[MS-B86bl] B2 RuAl in Pm-3m, Re substituting for Al, 1 in 16: density of states within about 0.4 eV of the Fermi level = 0.666 states/eV per atom
[HSE06 hybrid DFT] Mo3Cr in P4/mmm, Nb substituting for Mo (14-fold site), 1 in 24: density of states within about 0.4 eV of the Fermi level = 0.428 states/eV per atom
[AM05] gamma-Ti3O5 in C2/c: density of states within about 0.4 eV of the Fermi level = 0.726 states/eV per atom
[r2SCAN+SOC] ZrCoSi in No. 62: density of states within about 0.4 eV of the Fermi level = 0.655 states/eV per atom
[r2SCAN meta-GGA] Sr₂VNbO₆ in No. 12: density of states within about 0.4 eV of the Fermi level = 0.193 states/eV per atom, spin polarisation near the Fermi level = 96.81 %, largest spin moment on one atom = 1.503 μB
[r2SCAN+D3(BJ)] Ti₃TaSn₂ in No. 164, Sn(Ta)⁰, 54-atom simulation cell: density of states within about 0.4 eV of the Fermi level = 0.758 states/eV per atom
[r2SCAN meta-GGA] Zr₃RuLi₂ in No. 123: density of states within about 0.4 eV of the Fermi level = 0.942 states/eV per atom
[DFT-LDA] CaIn₂Zn₄ in No. 139 (remark: doubtful): density of states within about 0.4 eV of the Fermi level = 0.368 states/eV per atom
[r2SCAN+rVV10] MnPt8 in I4/mmm, neutral Mn-on-Pt antisite (next to 2 Mn and 10 Pt), 27-atom cell: density of states within about 0.4 eV of the Fermi level = 0.917 states/eV per atom, spin polarisation near the Fermi level = 19.93 %, largest spin moment on one atom = 4.143 μB
[OFR2] ordered Ta₀.₇₅Nb₀.₂₅Co₃ in No. 65, Vac(Ta)⁰ (site 2 of 2), 32-atom simulation cell: density of states within about 0.4 eV of the Fermi level = 0.968 states/eV per atom, spin polarisation near the Fermi level = -54.04 %, net spin moment of the cell = 18.78 μB, largest spin moment on one atom = 1.209 μB
[AM05] SrPbCuO₃ in No. 15: density of states within about 0.4 eV of the Fermi level = 0.150 states/eV per atom
[r2SCAN meta-GGA] CaPt₄P₂ in No. 136, Vac(Pt)⁰, 28-atom simulation cell: density of states within about 0.4 eV of the Fermi level = 0.431 states/eV per atom